{"compound": "cubic LiCl(100)/rhombohedral KPrO2(10-14) heterojunction", "method": "r2SCAN+rVV10 with HSE06 band edges", "remark": "4f levels left out", "band offset VBM(LiCl) − VBM(KPrO2) [eV]": -0.917, "band offset CBM(LiCl) − CBM(KPrO2) [eV]": 1.95}